Computed values

1. cubic SrF₂: LDA calculated band gap 6.94 eV
2. GaAs: MS2 calculated smallest direct gap 0.965 eV [measured: band gap = 1.4 eV (cubic, 298 K)]
3. TaNb (Pm-3m): GGA-PBE elastic constant C44 47.64 GPa, Drude plasma energy (mean over directions) 8.874 eV, resistivity times mean free path, ρλ (mean over directions) 4.099 10⁻¹⁶ Ω m², Poisson's ratio (Hill average) 0.375, longitudinal speed of sound in a polycrystal 4.481 km/s, transverse speed of sound in a polycrystal 2.003 km/s
4. w-BN: GGA-PBEsol hole mass (harmonic mean over directions) 0.692 m_e